Formula	Symmetry	System	Method	Remark	K<sub>0</sub> [GPa]
Ti<sub>3</sub>Se	Cmcm, orthorhombic	-	DFT (PBEsol)	-	139
MgMnSe<sub>2</sub>	P-4m2, tetragonal	-	PET-OMat-S (machine-learned potential)	-	46
barium zirconate	Pm-3m, cubic	at the lattice parameters of BaNpO<sub>3</sub>	SevenNet-l3i5 (machine-learned potential)	-	92
CaPtP6	C2/m	-	DFT (PBEsol)	-	50
CsAgC<sub>2</sub>	P4<sub>2</sub>/mmc, tetragonal	-	PET-OMat-S+D3(BJ) (machine-learned potential)	-	22
Hg<sub>2</sub>SnSiAs<sub>4</sub>	I-42m, tetragonal	-	PET-MAD-S 1.6 (machine-learned potential)	-	62
Cu8Ge	I4/mmm	-	PET-MAD-S 1.6 (machine-learned potential)	-	127
PtCo<sub>3</sub>Al<sub>4</sub>	Im-3m, cubic	-	HISS	doubtful	161
LaZnGa<sub>2</sub>Al<sub>4</sub>	P4/mmm, tetragonal	-	DFT (PBEsol)	-	78
Pt<sub>2</sub>Pb<sub>3</sub>	P-3m1, trigonal	-	r2SCAN meta-GGA	-	74
HfPo	P6<sub>3</sub>/mmc, hexagonal	-	DFT (PBEsol)	-	96
LuPd4	I4/m	-	HSE06 hybrid DFT	-	140
La4Ag2PbGa	R-3m	-	PET-OMat-S (machine-learned potential)	-	48
TiW<sub>2</sub>	P6<sub>3</sub>/mmc, hexagonal	-	HSE06 hybrid DFT	-	234
WRh7	Fm-3m	-	GFN1-xTB (tight binding)	-	213
Pt<sub>2</sub>Pd<sub>3</sub>	I4/mmm, tetragonal	-	EAM (force field)	-	253
PtZn<sub>8</sub>	I4/mmm, tetragonal	-	PET-OMAD-S (machine-learned potential)	-	106
Ga4In3N7	R3m	-	HSE06 hybrid DFT	-	168
Nb<sub>2</sub>VCr<sub>2</sub>N<sub>5</sub>	R3m, rhombohedral	-	MACE-MPA-0 (machine-learned potential)	-	254
ZrIrSi	Pnma	-	PET-MAD-S 1.6 (machine-learned potential)	-	169
Zr<sub>6</sub>C	P-31m, trigonal	-	DFT (PBEsol)	-	107
Co<sub>4</sub>PtNi<sub>5</sub>	C2/m, monoclinic	-	SevenNet-0 (machine-learned potential)	-	223
Nb<sub>6</sub>Cu<sub>7</sub>	R-3m, rhombohedral	-	HSE06 hybrid DFT	-	167
Sr2NiO3I	P4/nmm	-	DFT (PBEsol)	-	37
AgMnO2	P-1	-	r2SCAN meta-GGA	-	124
Rh2Al3	P-3m1	-	PET-OMat-S (machine-learned potential)	-	140
LaPd4Zn	F-43m	-	SevenNet-0 (machine-learned potential)	-	125
La<sub>2</sub>GaTe	R-3m, rhombohedral	-	r2SCAN meta-GGA	-	52
Ti4PbSiC2	P-6m2	-	r2SCAN meta-GGA	-	151
PbTe<sub>2</sub>	Pa-3, cubic	-	r2SCAN meta-GGA	-	33
Ta<sub>2</sub>TiVC<sub>3</sub>	Cm, monoclinic	-	PET-OMat-S (machine-learned potential)	-	223
SmSnO	P4/nmm, tetragonal	at the lattice parameters of LuSnO	MACE-MPA-0 (machine-learned potential)	-	105